Computed values

According to DFT-PBEsol, Os6Al2C (osmium aluminum carbide) [P4/mmm, tetragonal] has an electronic DOS in a window of about ±0.2 eV centered on the Fermi energy of 0.968 states/eV per atom.
According to DFT (LDA), hexagonal close-packed Zr (at 8 GPa) has an electronic DOS in a window of about ±0.2 eV centered on the Fermi energy of 1.017 states/eV per atom and a Fermi-surface average of vF of 3.864 10⁵ m/s.
At the DFT (LDA) level, LiRhIn2 [Fm-3m] shows an electronic DOS in a window of about ±0.2 eV centered on the Fermi energy of 0.393 states/eV per atom and a Fermi-surface average of vF of 8.577 10⁵ m/s.
At the PW91 level, WVN2 (tungsten vanadium nitride) [P63/mmc, hexagonal] (+3.6% uniaxial strain along [11-20]) shows an electronic DOS in a window of about ±0.2 eV centered on the Fermi energy of 0.298 states/eV per atom.
At the DFT (LDA) level, AlB2-type VB2 [P6/mmm] (-3% biaxial strain in the (0001) plane) shows an electronic DOS in a window of about ±0.2 eV centered on the Fermi energy of 0.444 states/eV per atom and a Fermi-surface average of vF of 4.740 10⁵ m/s.
According to LAK, Cd2SeTe [R-3m] has an electronic DOS in a window of about ±0.2 eV centered on the Fermi energy of 0.180 states/eV per atom and a Fermi-surface average of vF of 4.425 10⁵ m/s.
At the DFT-PBE level, FeB-type YPt (+1.2% uniaxial strain along [001]) shows an electronic DOS in a window of about ±0.2 eV centered on the Fermi energy of 0.613 states/eV per atom.
According to DFT-PBEsol, intermetallic Ag2AuSn [F-43m, cubic] (on the lattice of Li2AuSn) has an electronic DOS in a window of about ±0.2 eV centered on the Fermi energy of 0.229 states/eV per atom and a Fermi-surface average of vF of 10.84 10⁵ m/s.
According to DFT-PBEsol, Mg4ReN4 (magnesium rhenium nitride) [P-43m, cubic] (+1.5% biaxial strain in the (001) plane) has an electronic DOS in a window of about ±0.2 eV centered on the Fermi energy of 0.538 states/eV per atom, a near-EF spin polarization of 41.02 %, a highest spin magnetic moment among all atomic sites of 1.140 μB, a strain energy of 4.312 meV per atom and a mean in-plane stress σ∥ (positive = tensile) of 3.735 GPa.
According to LAK, intermetallic IrAg3 [Cmmm, orthorhombic] (at 4 GPa) has an electronic DOS in a window of about ±0.2 eV centered on the Fermi energy of 0.560 states/eV per atom and a Fermi-surface average of vF of 5.694 10⁵ m/s.
At the r2SCAN+SOC level, NbTiC2 (niobium titanium carbide) [P4/mmm, tetragonal] (on the lattice of HfTiC2) shows an electronic DOS in a window of about ±0.2 eV centered on the Fermi energy of 0.334 states/eV per atom and a Fermi-surface average of vF of 6.300 10⁵ m/s.
At the DFT (LDA) level, δ-WN (-1% biaxial strain in the (0001) plane) shows an electronic DOS in a window of about ±0.2 eV centered on the Fermi energy of 0.477 states/eV per atom, a Fermi-surface average of vF of 7.556 10⁵ m/s, a strain energy of 4.531 meV per atom and a mean in-plane stress σ∥ (positive = tensile) of -7.881 GPa.
At the DFT-PBE level, Hf2SC MAX phase [P63/mmc, hexagonal] shows an electronic DOS in a window of about ±0.2 eV centered on the Fermi energy of 0.172 states/eV per atom.
According to DFT-PBEsol, PtNiSi2 (platinum nickel silicide) [Pmn21, orthorhombic] (at 9 GPa) has an electronic DOS in a window of about ±0.2 eV centered on the Fermi energy of 0.261 states/eV per atom.
According to revTPSS, intermetallic LaCoAl2 [Cmmm, orthorhombic] (+3% biaxial strain in the (001) plane) has an electronic DOS in a window of about ±0.2 eV centered on the Fermi energy of 0.883 states/eV per atom.
At the BLYP level, intermetallic CrNi3 [R-3m, rhombohedral] shows an electronic DOS in a window of about ±0.2 eV centered on the Fermi energy of 1.542 states/eV per atom, a Fermi-surface average of vF of 2.398 10⁵ m/s, a near-EF spin polarization of -20.65 % and a highest spin magnetic moment among all atomic sites of 0.374 μB.
According to DFT (r2SCAN), α-Tl has an electronic DOS in a window of about ±0.2 eV centered on the Fermi energy of 0.408 states/eV per atom.
At the vdW-DF-cx level, NbVN2 [P3m1] (-1% uniaxial strain along [1-100]) (remark: doubtful: the average over energy may be far from the value at the Fermi level itself, and can even change the other way) shows an electronic DOS in a window of about ±0.2 eV centered on the Fermi energy of 0.534 states/eV per atom.
At the r2SCAN+rVV10 level, Hf5C4N [R-3m, rhombohedral] (+3.6% biaxial strain in the (0001) plane) shows an electronic DOS in a window of about ±0.2 eV centered on the Fermi energy of 0.133 states/eV per atom.
At the DFT (LDA) level, CsB2C6 [Amm2] (-0.8% uniaxial strain along [010]) (remark: doubtful: the k-mesh, or the interpolation on it, may be too coarse) shows an electronic DOS in a window of about ±0.2 eV centered on the Fermi energy of 0.223 states/eV per atom.
According to MS2, MnP-type NiSi [Pnma] (+1% uniaxial strain along [010], other dimensions held) has an electronic DOS in a window of about ±0.2 eV centered on the Fermi energy of 0.245 states/eV per atom.
At the DFT-PBEsol level, Mo3Ir3Ge2Si [P-6, hexagonal] (on the lattice of Mo3Co3Ge2Si) shows an electronic DOS in a window of about ±0.2 eV centered on the Fermi energy of 0.815 states/eV per atom.
At the DFT-PBE level, intermetallic LaCu3Pt2 [P6/mmm, hexagonal] shows an electronic DOS in a window of about ±0.2 eV centered on the Fermi energy of 0.282 states/eV per atom.
According to DFT (r2SCAN), Cu6InSn [Pmm2] has an electronic DOS in a window of about ±0.2 eV centered on the Fermi energy of 0.332 states/eV per atom.
At the DFT-PBE level, intermetallic Zr3Ga2 [P4/mbm, tetragonal] shows an electronic DOS in a window of about ±0.2 eV centered on the Fermi energy of 1.121 states/eV per atom.
According to DFT-PBEsol, TaWAs2 (tantalum tungsten arsenide) [Pmm2, orthorhombic] (-1% uniaxial strain along [001]) has an electronic DOS in a window of about ±0.2 eV centered on the Fermi energy of 0.402 states/eV per atom, a Fermi-surface average of vF of 4.535 10⁵ m/s, a strain energy of 1.048 meV per atom and a uniaxial stress (tension positive) of -2.115 GPa.
At the rev-vdW-DF2 level, NbSnS4 (niobium tin sulfide) [P-3m1, trigonal] shows an electronic DOS in a window of about ±0.2 eV centered on the Fermi energy of 0.381 states/eV per atom.
At the DFT-PBEsol level, TaVCSi [R3m, rhombohedral] shows an electronic DOS in a window of about ±0.2 eV centered on the Fermi energy of 0.902 states/eV per atom and a Fermi-surface average of vF of 3.484 10⁵ m/s.
According to DFT (LDA), SiS2 [P63/mmc, hexagonal] has an electronic DOS in a window of about ±0.2 eV centered on the Fermi energy of 0.166 states/eV per atom.
At the DFT-PBE level, β-WP2 (-1.2% uniaxial strain along [100]) shows an electronic DOS in a window of about ±0.2 eV centered on the Fermi energy of 0.170 states/eV per atom.
At the DFT (LDA) level, TaCrN2 (tantalum chromium nitride) [P-3m1, trigonal] shows an electronic DOS in a window of about ±0.2 eV centered on the Fermi energy of 0.599 states/eV per atom, a Fermi-surface average of vF of 3.643 10⁵ m/s and a highest spin magnetic moment among all atomic sites of 0.000 μB.
At the DFT-PBEsol level, ordered HfGe0.5Si0.5Se [P-4m2, tetragonal] (on the lattice of Hf2GeSiTe2) shows an electronic DOS in a window of about ±0.2 eV centered on the Fermi energy of 0.142 states/eV per atom.